Calculations on K₄Ge₂Te (Fd3̄m, No. 227) with r2SCAN+rVV10 yield a magnetic moment of 0.00 μB per atom.